r2SCAN+U run on triclinic Na4 Ni1 O6 Te1 in P-1 finished: phonon free energy at 50 K = 62 meV per atom, phonon free energy at 100 K = 61 meV per atom, phonon free energy at 200 K = 52 meV per atom, phonon free energy at 298 K = 36 meV per atom, phonon free energy at 600 K = -51 meV per atom, phonon free energy at 1000 K = -223 meV per atom
r2SCAN+U run on rhombohedral barium cobalt oxide (Ba3Co10O17) in R-3m finished: phonon free energy at 50 K = 65 meV per atom, phonon free energy at 100 K = 63 meV per atom, phonon free energy at 200 K = 55 meV per atom, phonon free energy at 298 K = 38 meV per atom, phonon free energy at 600 K = -47 meV per atom, phonon free energy at 1000 K = -216 meV per atom